{"compound": "a rearranged form of amorphous Al2O3 with OH, after replacing 1.8 OH per nm² by Cl", "system": "1.11 nm² cell", "method": "r²SCAN+rVV10", "remark": "a rebuilt layer, which a real surface needn't reach; one patch of a glass that a learned potential made", "q_Cl from Bader charge analysis, averaged over added Cl with 1 Al in the first coordination shell [e]": -0.83, "average Cl–Al distance for added Cl with 1 bonded Al neighbours [angstrom]": 2.160}